Computed values

We ran HSE06 on Mg₆RhAg (I4/mmm) and found that its formation enthalpy is -0.24 eV atom⁻¹.
We ran PBEsol on YRhAuCd (Pmmm) and found that its formation enthalpy is -0.52 eV atom⁻¹.
When Zr₂Ti₂PbSn (I4mm) is calculated with r2SCAN, the formation enthalpy is -0.37 eV atom⁻¹.
We ran LDA on HfTiZnCu (P4mm) and found that its formation enthalpy is -0.14 eV atom⁻¹.
We ran PBEsol on Ti₃Pt₂PdZn₂Al (Amm2) and found that its formation enthalpy is -0.74 eV atom⁻¹.
When ordered Ga₀.₅Al₀.₅Sb (P4̄m2) is calculated with LDA, the formation enthalpy is -0.14 eV atom⁻¹.
When ordered Sc₂In₀.₅Al₀.₅ (P6̄m2) is calculated with HSE06, the formation enthalpy is -0.42 eV atom⁻¹.
When Mg3Pt2In (P4/mmm) is calculated with LDA, the formation enthalpy is -0.64 eV atom⁻¹.
We ran MACE-MPA-0 (machine-learned potential) on TaRhNiAu (I4̄m2) and found that its formation enthalpy is -0.32 eV atom⁻¹.
We ran r2SCAN on ordered Ga₀.₅In₀.₅S (R3m) and found that its formation enthalpy is -0.54 eV atom⁻¹.
We ran HSE06 on Li3Sc3Ag3AlGa2 (Imm2) and found that its formation enthalpy is -0.39 eV atom⁻¹.
When CIn4Cl6O (R3m) is calculated with rVV10, the formation enthalpy is -0.87 eV atom⁻¹.
When Sc₂HfIr₂ (P3̄m1) is calculated with BLYP, the formation enthalpy is -1.05 eV atom⁻¹.
When Pd₃Au₃Cu₃InSn₂ (P1̄) is calculated with PET-MAD-S 1.6 (machine-learned potential), the formation enthalpy is -0.20 eV atom⁻¹.
When ordered Cd₀.₂₅Hg₀.₅Zn₀.₂₅Te₀.₂₅S₀.₇₅ (Amm2) is calculated with MACE-MPA-0 (machine-learned potential), the formation enthalpy is -0.38 eV atom⁻¹.
When Sr2ScAlO6 (Fm-3m) is calculated with r2SCAN, the formation enthalpy is -2.99 eV atom⁻¹.
We ran LDA on Cs₂Na₂OIBr (I4mm) (remark: doubtful: it includes the strain energy of another functional's geometry) and found that its formation enthalpy is -1.61 eV atom⁻¹.
We ran PET-OMat-S (machine-learned potential) on Sr₂PtAu (Amm2) and found that its formation enthalpy is -0.81 eV atom⁻¹.
We ran r2SCAN on Ru7Pd (Im-3m) and found that its formation enthalpy is 0.65 eV atom⁻¹.
We ran r2SCAN on Cd4BeTe5 (R3m) and found that its formation enthalpy is -0.49 eV atom⁻¹.
We ran HSE06 on Cu2HgSiSTe3 (Cm) and found that its formation enthalpy is -0.28 eV atom⁻¹.
We ran PET-OMat-S (machine-learned potential) on Hg₃S₂Se (P31m) and found that its formation enthalpy is -0.14 eV atom⁻¹.
When SrLaBiS (R3m) is calculated with TM, the formation enthalpy is -1.56 eV atom⁻¹.
When KClF2 (C2/m) is calculated with RPA@r2SCAN (remark: doubtful: it includes the strain energy of another functional's geometry), the formation enthalpy is -1.75 eV atom⁻¹.
When LaInSe2 (R3m) is calculated with PBEsol, the formation enthalpy is -1.28 eV atom⁻¹.
We ran PBEsol on In₃Al₂P₄Bi (R3m) and found that its formation enthalpy is -0.17 eV atom⁻¹.
When titanium dioxide (I4/mmm) is calculated with r2SCAN, the formation enthalpy is -3.19 eV atom⁻¹. Experiment gives TiO2 (phase not stated) a formation enthalpy of -938.7 kJ/mol (298 K).
When RbBaHgAs (F4̄3m) is calculated with LDA (remark: doubtful: it includes the strain energy of another functional's geometry), the formation enthalpy is -0.59 eV atom⁻¹.
We ran PET-MAD-S 1.6 (machine-learned potential) on Sc₄NbTe₄ (C2/m) and found that its formation enthalpy is -1.01 eV atom⁻¹.
When Nb₂SiP (P4mm) is calculated with PBEsol, the formation enthalpy is -0.63 eV atom⁻¹.
We ran PBEsol on Mg₂InN (P6₃/mmc) and found that its formation enthalpy is -0.50 eV atom⁻¹.
We ran LDA on La₂Ni₃P₄ (P4̄m2) and found that its formation enthalpy is -1.12 eV atom⁻¹.